Calculated properties

NbCo6Ge6 (P6/mmm), (10-11) surface, 3.7 Å film
functional: r2SCAN
work function: 4.75 eV

In2SiGeO7 (Imma)
functional: SevenNet-0+D3(BJ) (machine-learned potential)
remark: doubtful: the cell and its end members may not have kept one structure
energy of mixing from In2Ge2O7 and In2Si2O7 in the Fd-3m structure: -0.616 meV/atom

NaBi, (110)-oriented film, about 14 Å thick ({100} on the underlying cubic axes), with Cd for the outermost Na
functional: LDA
calculated band gap: 0.00 eV

GaAl2P3(010) slab (Cc), 17.5 Å film
functional: PBE
surface energy: 0.81 J/m2